Computed values

Formula & Space group & System & Theory & Remark & Result & lab value \\
\hline
CuMgSe2 & R3m & - & PBEsol & - & unit-cell parameter a 3.984 Å; c 19.92 Å; volumetric mass density 4.471 g/cm³; average nearest-neighbor distance 2.419 Å; shortest Cu–X distance (X in the first shell) 2.386 Å; distance from Cu to its farthest first-shell neighbor 2.393 Å & - \\
Cr2PbGeI2 & - & sheet, +1.5% biaxial strain in its plane & PBE & - & maximum atom-resolved spin moment 3.931 μ_B; strain energy 1.518 meV per atom; mean in-plane stress (σ_xx + σ_yy)/2 (negative in compression) 0.893 N/m & - \\
Cr3GaP & P-42_1m & - & PET-OMat-S (machine-learned potential) & - & formation energy per atom 0.12 eV per atom & - \\
AlNbO4 & P-4m2 & P = 8 GPa & HSE06@PBE & - & calculated min. direct gap 4.336 eV & - \\
CoPt & Pm-3m & - & LDA & - & DOS near E_F (about ±0.2 eV) 1.911 states/eV per atom; Fermi-surface average of v_F 2.330 10⁵ m/s; near-E_F spin polarization -65.02 %; maximum atom-resolved spin moment 1.708 μ_B & CoPt (CuAuI type, P4/mmm): ordered moment = 1.6 μB (for Co, ordered) \\
Sr2TaSnO6 & P4/mmm & P = 4.5 GPa & PBE & doubtful & DOS near E_F (about ±0.2 eV) 0.180 states/eV per atom & - \\
TaVSe5 & I4mm & at 4 GPa & PBEsol & - & volume change -9.484 % & - \\
V3Ag4ZnO8 & C2/m & - & PBE+U & - & unit-cell parameter a 10.63 Å; lattice constant b 6.214 Å; c 7.162 Å; conventional-cell β 119.1 ° & - \\
PdPtCo2O4 & C2/m & biaxial ε_∥ = -1%, (010) plane & LDA & - & DOS near E_F (about ±0.2 eV) 0.150 states/eV per atom; ⟨σ_∥⟩ (tension positive) -5.944 GPa & - \\
FeO & Fm-3m & +4.5% uniaxial strain along [111], other dimensions held & LDA & - & calculated band gap 0.00 eV & - \\
CSi5 & P3m1 & - & PBE & doubtful & DOS near E_F (about ±0.2 eV) 0.098 states/eV per atom & - \\
IrAgNiAl9 & P4mm & - & MACE-MPA-0 (machine-learned potential) & - & stiffness matrix element C44 12.97 GPa & - \\
Sn5Ge3 & Cm & - & rev-vdW-DF2 & - & calculated band gap 0.00 eV & - \\
MoS2 & - & freestanding sheet & HSE06@PBE & - & calculated band gap 2.17 eV & - \\
Lu5V2C7 & Cmmm & - & PBE & - & formation energy per atom -0.41 eV per atom & - \\
AuO2 & P4_2/mnm & - & PBEsol & - & atomic volume 11.8 Å³/atom & - \\